{"compound": "clean m-HfO₂(-111)", "system": "surface Hf atom (bonded to 6 O, and to N of the adsorbate; 0.8 Å below the adsorbate-free surface's top heavy atom) beside intact adsorbed SiMe2(NMe2)2, adsorbed at an areal density of 0.76/nm²", "method": "HSE06 ΔSCF on r²SCAN+rVV10 geometries", "remark": "its lab check passed, but had no case like this; at best metastable, as a reacted form is lower; less sure for a transition metal in a compound", "Hf 4f7/2 relative binding energy (substrate line set to zero) [eV]": -0.11}